DFT results

## gaseous CoH(cod)⁺, doublet, rearranged, cation of: (1,5-cyclooctadiene)hydridocobalt
ωB97M-V//ωB97X-D3(BJ) results
remark: a ground state's spin is unsure; spin-contaminated
quartet-state electronic energy with respect to the doublet state: 0.01 eV